Computed values

ωB97X-D3(BJ) gives the transition state for the gas-phase protolysis reaction SiCl3OCH3 + CH3OH → SiCl2(OCH3)2 + HCl (on the singlet potential energy surface) a Si-Cl distance (breaking bond) of 2.56 Å, a Si-Cl Mayer bond order (breaking bond) of 0.53, a H-O distance (breaking bond) of 1.04 Å, a H-O Mayer bond order (breaking bond) of 0.69, a Si-O distance (forming bond) of 1.78 Å and a Si-O Mayer bond order (forming bond) of 0.80.
ωB97X-D3(BJ) predicts that the transition state for the gas-phase protolysis reaction SiH2ClF + HF → SiH2F2 + HCl (on the singlet potential energy surface) has a Si-Cl distance (breaking bond) of 2.31 Å, a Si-Cl Mayer bond order (breaking bond) of 0.77, a H-F distance (breaking bond) of 1.01 Å, a H-F Mayer bond order (breaking bond) of 0.70, a Si-F distance (forming bond) of 1.97 Å and a Si-F Mayer bond order (forming bond) of 0.48.
ωB97X-D3(BJ) predicts that the pre-reactive complex in the gas-phase insertion reaction of SiCl(CH3)3 with GeH2 to give CH3Si(CH3)2GeH2Cl (spin singlet) has a Si-Cl distance (bond that the reaction breaks) of 2.12 Å, a Si-Cl Mayer bond order (bond that the reaction breaks) of 0.91, a Si-Ge distance (bond that the reaction forms) of 3.84 Å, a Si-Ge Mayer bond order (bond that the reaction forms) of 0.03, a Ge-Cl distance (bond that the reaction forms) of 2.62 Å and a Ge-Cl Mayer bond order (bond that the reaction forms) of 0.32.
ωB97X-D3(BJ) predicts that the reactant complex of the gas-phase oxidative addition NbCp(CO)3 + SiH2Cl2 → Nb(SiH2Cl)CpCl(CO)3 (singlet) has a Si-Cl distance (bond that the reaction breaks) of 2.09 Å, a Si-Cl Mayer bond order (bond that the reaction breaks) of 1.09, a Nb-Si distance (bond that the reaction forms) of 2.59 Å, a Nb-Si Mayer bond order (bond that the reaction forms) of 0.71, a Nb-Cl distance (bond that the reaction forms) of 3.85 Å and a Nb-Cl Mayer bond order (bond that the reaction forms) of 0.03.